Calculated properties

ωB97M-V//ωB97X-D3(BJ) predicts that gaseous CF3CHFCF3 (name: 1,1,1,2,3,3,3-heptafluoropropane) has an adiabatic ionization energy of 12.25 eV.
RPBE + transition-state theory with r2SCAN vibrations predicts that a lutetium monovacancy in Al$_{3}$Lu (Pm$\bar{3}$m) (remark: the same calculation in r2SCAN missed its lab check on diffusion in compounds; a lower path may exist) has a log10 of the defect's own diffusion coefficient in cm²/s at 300 °C of -26.3.
r2SCAN+rVV10 predicts that wz-GaN with a cation-site Gd concentration of 8.33% (film orientation (0001), -3% biaxial strain, Ga$_{44}$Gd$_{4}$N$_{48}$ simulation cell, one quasi-random structure) has a volume per cation site of 22.70 Å³, a c/a ratio of 1.696, a mean internal parameter u of 0.3699 and a mean in-plane stress (positive if tensile) of -12.6 GPa.
r2SCAN-D4//PBE0-D3(BJ) gives the gas-phase reaction PdF2 → PdF + F (remark: not checked against measurements; spin-orbit coupling is treated only roughly; a ground state's spin is unsure) a bond dissociation enthalpy at 298 K of 334.4 kJ/mol.
LDA on r2SCAN geometries predicts that shear displacement of 1/6[11$\bar{2}$] across the (111) slip plane in gallium monophosphide (GaP) (F$\bar{4}$3m) (glide set, on the plane adjacent to a pre-existing intrinsic stacking fault, as in twinning) (remark: not checked against measurements) has a unstable stacking fault energy (relaxed only along the normal, relative to the perfect crystal) of 1500 mJ/m² and a fault energy after the whole slip (relaxed only along the normal, relative to the perfect crystal) of 34.4 mJ/m².
hybrid DFT (HSE06) gives an O vacancy with added 2 H near the interface of Si4O5N2 on Si(001) (0.3 Å into the amorphous Si4O5N2 from interface 1) (remark: one site in one model; not checked against measurements) a binding energy (positive if bound) relative to 2 separate atoms of interstitial H 4.3 Å into the amorphous Si4O5N2 (Fermi level at the VBM of Si) of 1.81 eV, a binding energy (positive if bound) relative to 2 separate atoms of interstitial H 4.3 Å into the amorphous Si4O5N2 (Fermi level at mid-gap of Si) of 2.94 eV and a binding energy (positive if bound) relative to 2 separate atoms of interstitial H 4.3 Å into the amorphous Si4O5N2 (Fermi level at the CBM of Si) of 2.18 eV.
DFT (r2SCAN) predicts that Mo substituting for Si at the Σ11 (113)[1-10] symmetric tilt grain boundary in fluorite CoSi2 (1.07 solute atoms per nm²) (remark: not checked against measurements) has a segregation energy from the same sort of site in bulk CoSi2 (negative if bound) (most stable site) of -0.27 eV.
DD-PBE0 on HSE06 geometries gives P on Si's site next to a vacancy of Si in 4H-SiC (P63mc) (4H polytype, charge -1, spin 1, on the hexagonal site of Si and the quasi-cubic site of Si, about Cs symmetry, nucleus: Si with 4 C at 1.82 to 1.92 Å, 3.68 Å from the atom with the most spin) a net spin on the atom (in its Voronoi cell) of 0.003 electrons.
r2SCAN+rVV10 gives one HCl molecule in fluorosilicate glass (SiOF) with 7% F (modelled as Si36F8O68) (at one cell's lowest site, centred 3.05 Å from the nearest atom of the undisturbed glass, closest contact H to O 2.02 Å, at rest) (remark: the glass is a bond-switching model) a harmonic wavenumber of the guest with the glass held still (highest mode) of 2800 cm-1, a harmonic wavenumber of the guest with the glass held still (2nd highest mode) of 390 cm-1, a harmonic wavenumber of the guest with the glass held still (3rd highest mode) of 300 cm-1, a harmonic wavenumber of the guest with the glass held still (4th highest mode) of 110 cm-1, a harmonic wavenumber of the guest with the glass held still (5th highest mode) of 80 cm-1 and a harmonic wavenumber of the guest with the glass held still (6th highest mode) of 50 cm-1.
DFT (r2SCAN) predicts that a gold dopant on a nitrogen site in hafnium(III) nitride (HfN) (Fm$\bar{3}$m) (remark: not checked against measurements) has a solution energy (against bulk Au and N2) of 8.01 eV.
r2SCAN+rVV10//rev-vdW-DF2 gives Al(CH$_{3}$)$_{3}$* + IrCl(CO)$_{3}$* -> Al(CH$_{3}$)$_{3}$Cl* + Ir(CO)$_{3}$* on Al/Ir-terminated IrAl (110) (remark: this method puts whole depositions too far uphill; a bond is so stretched that an adsorbate may be little more than its pieces) a reaction energy (each species adsorbed separately) of -0.10 eV.
DD-r2SCAN predicts that a tungsten dopant on an indium site in indium gallium zinc oxide (InGaZnO$_{4}$) (P2/m) (ordered cation arrangement, at the In site with 6 O nearest neighbours, mean distance 2.19 Å, net magnetization 1 μB in charge state +2 and 2 μB in charge state +1) has a transition level above valence band (+2/+1) of 3.06 eV and a transition level below conduction band (+2/+1) of 1.03 eV.
DFT (PBEsol) gives Mo substituting for Si at the coincidence interface of tetragonal MoSi2(110) with Si-terminated 3C-SiC(111) (interface supercell with 4:9 surface cells, twist 0.1°, SiC strain components -2% and -2.3%, 1 antisite atom per 0.71 nm²) (remark: the same calculation in r2SCAN missed its lab check; an idealized interface, with no sites tried inside the SiC) a Rice-Wang change in the work of separation per antisite atom (negative if embrittling) (antisite atom on the MoSi2 fracture surface) of 0.55 eV.
r2SCAN+rVV10//rev-vdW-DF2 gives the loss of one H atom from adsorbed SiH$_{2}$ to the Rh(111) surface, leaving SiH* and H* (remark: the same calculation in rev-vdW-DF2 missed its lab check; a bond is so stretched that an adsorbate may be little more than its pieces; the slab's lower magnetic state isn't used; further bonds break past the saddle) an activation barrier from the adsorbed reactant of 0.00 eV.
RPBE//rev-vdW-DF2 predicts that the reaction Ru(dmpd)2* + H* → Ru(dmpd)* + Hdmpd* on Ru(0001) (Hdmpd: 2,4-dimethyl-1,3-pentadiene, dmpd: 2,4-dimethylpentadienyl) (remark: the saddle is only one stage's, and another may be higher; DFT didn't follow the whole path) has an activation barrier from the separately adsorbed reactants of 1.27 eV.
B2GP-PLYP-D3(BJ)//ωB97X-D3(BJ) gives gaseous SbOBr (name: bromooxoantimony) (remark: not checked against measurements) a vertical ionization energy of 10.31 eV, an adiabatic ionization energy of 9.95 eV, a vertical electron affinity of 1.64 eV, an adiabatic electron affinity of 1.93 eV and an anion vertical detachment energy of 1.97 eV.